compound; case; functional; IP [eV]
PtTeSe4; 2D slab; r2SCAN+SOC; 5.23